When a sheet of ordered TaSe1.25S0.75 is calculated with PBE (remark: doubtful: it includes the strain energy of another functional's geometry), the enthalpy of mixing from the two-dimensional end members TaS2 and TaSe2 of the same structure type is -5.621 meV per atom.